Calculated properties

According to r2SCAN+rVV10, the clean RuAl(110) surface with an adsorbed Al_3 cluster (unreacted with the surface) (remark: this method missed its lab check; the program warned about an electronic state; the slab's magnetism may be an artefact) has an energy change on going from the flat-lying to the heaped or upright form of 1.90 eV. At the GGA-PBEsol level, a 3-atom Bi cluster on monolayer MoTe2 (unreacted with the surface) (remark: the same calculation in r2SCAN+rVV10 missed its lab check) shows an energy change on going from the flat-lying to the heaped or upright form of 1.04 eV. According to rev-vdW-DF2, 4-atom palladium cluster on an unsupported MoS2 monolayer with one out of 16 upper-layer S atoms missing (unreacted with the surface) (remark: the same calculation in r2SCAN+rVV10 missed its lab check; the flat form isn't level) has an energy change on going from the flat-lying to the heaped or upright form of 0.57 eV. According to HSE06+D3(BJ)//r2SCAN+rVV10, a 4-atom Nb cluster on clean beta-phase Si3N4(0001) (unreacted with the surface) (remark: the same calculation in r2SCAN+rVV10 missed its lab check; an atom lies within the surface; the surface is metastable, as it has a lower form) has an energy change on going from the flat-lying to the heaped or upright form of -0.62 eV. At the rev-vdW-DF2 level, Zn_6 adsorbed on pristine rutile TiO2(110) (unreacted with the surface) (remark: the same calculation in r2SCAN+rVV10 missed its lab check; depends on the slab's thickness; the flat form isn't level) shows an energy change on going from the flat-lying to the heaped or upright form of -0.11 eV. According to rev-vdW-DF2, the clean InP(110) surface with an adsorbed Mg_2 cluster (unreacted with the surface) (remark: the same calculation in r2SCAN+rVV10 missed its lab check; the flat form isn't level) has an energy change on going from the flat-lying to the heaped or upright form of 0.71 eV. According to GGA-PBEsol, Nb4 cluster on Ta(110) (unreacted with the surface) (remark: the same calculation in r2SCAN+rVV10 missed its lab check) has an energy change on going from the flat-lying to the heaped or upright form of 2.10 eV. At the rev-vdW-DF2 level, a 5-atom Rh cluster on the bare m-WO3(001) surface (unreacted with the surface) (remark: the same calculation in r2SCAN+rVV10 missed its lab check; may include a change of the surface itself; the flat form isn't level) shows an energy change on going from the flat-lying to the heaped or upright form of -1.82 eV. At the GGA-PBEsol level, a 6-atom Pd nanocluster on the (101) face of α-cristobalite SiO2 carrying 2.4 Me3SiO groups/nm² and 2.4 OH groups/nm² (unreacted with the surface) (remark: the same calculation in r2SCAN+rVV10 missed its lab check; may include a change of the surface itself; an atom lies within the surface; the flat form may be barely stable, or a saddle; the flat form isn't level) shows an energy change on going from the flat-lying to the heaped or upright form of -3.24 eV. According to RPBE, a 6-atom Sb cluster on bare RuO2(110) (unreacted with the surface) (remark: the same calculation in r2SCAN+rVV10 missed its lab check; a larger cell may hold a lower, longer shape; the slab's magnetism may be an artefact) has an energy change on going from the flat-lying to the heaped or upright form of 0.60 eV. According to r2SCAN+rVV10, a 4-atom indium cluster supported on the bare (10-10) surface of wurtzite ZnO (unreacted with the surface) (remark: this method missed its lab check) has an energy change on going from the flat-lying to the heaped or upright form of 0.96 eV. At the RPBE level, a 4-atom Mg cluster on bare C54 TiSi2, (001) face (unreacted with the surface) (remark: the same calculation in r2SCAN+rVV10 missed its lab check; rests on an intact structure that is metastable against reacting with the surface; the thin slab distorts; the surface is metastable, as it has a lower form) shows an energy change on going from the flat-lying to the heaped or upright form of 0.73 eV. At the GGA-PBEsol level, a 6-atom Sn cluster on bare TiC(100) (unreacted with the surface) (remark: the same calculation in r2SCAN+rVV10 missed its lab check; a larger cell may hold a lower, longer shape) shows an energy change on going from the flat-lying to the heaped or upright form of 0.98 eV. According to rev-vdW-DF2, the clean GaN(10-10) surface with an adsorbed Bi_2 cluster (unreacted with the surface) (remark: the same calculation in r2SCAN+rVV10 missed its lab check) has an energy change on going from the flat-lying to the heaped or upright form of 2.47 eV. At the RPBE level, the clean NiAl(110) surface with an adsorbed Mn_5 cluster (unreacted with the surface) (remark: the same calculation in r2SCAN+rVV10 missed its lab check; the heaped form may be barely stable, or a saddle) shows an energy change on going from the flat-lying to the heaped or upright form of 0.69 eV. According to RPBE, a 4-atom Mg cluster on bare W-terminated WC(0001) (unreacted with the surface) (remark: the same calculation in r2SCAN+rVV10 missed its lab check) has an energy change on going from the flat-lying to the heaped or upright form of 0.87 eV. At the r2SCAN+rVV10 level, a 4-atom Bi cluster on bare Si(100), with buckled dimers (p(2×2)) (unreacted with the surface) (remark: this method missed its lab check) shows an energy change on going from the flat-lying to the heaped or upright form of 0.73 eV. According to GGA-PBEsol, a 6-atom Fe cluster on hydroxylated monoclinic HfO2(-111), with 2.3 terminal OH and 2.3 bridging OH per nm² (unreacted with the surface) (remark: the same calculation in r2SCAN+rVV10 missed its lab check; rests on an intact structure that is metastable against reacting with the surface; the flat form isn't level) has an energy change on going from the flat-lying to the heaped or upright form of -1.66 eV. According to GGA-PBEsol, the clean GaAs(110) surface with an adsorbed Bi_4 cluster (unreacted with the surface) (remark: the same calculation in r2SCAN+rVV10 missed its lab check) has an energy change on going from the flat-lying to the heaped or upright form of 0.64 eV. At the GGA-PBEsol level, Sn_6 on unpassivated Ge(100) p(2×2) (buckled-dimer reconstruction) (unreacted with the surface) (remark: the same calculation in r2SCAN+rVV10 missed its lab check; may include a change of the surface itself; a larger cell may hold a lower, longer shape; rests on an intact structure that is metastable against reacting with the surface; the flat form isn't level) shows an energy change on going from the flat-lying to the heaped or upright form of 0.56 eV. At the r2SCAN+rVV10 level, a 3-atom Sn cluster on 4H-SiC(0001), with one H on each top Si atom (unreacted with the surface) (remark: this method missed its lab check) shows an energy change on going from the flat-lying to the heaped or upright form of 0.02 eV. According to GGA-PBEsol, a 5-atom Mg cluster on monolayer 1T-HfS2 (unreacted with the surface) (remark: the same calculation in r2SCAN+rVV10 missed its lab check; the flat form isn't level) has an energy change on going from the flat-lying to the heaped or upright form of -0.37 eV.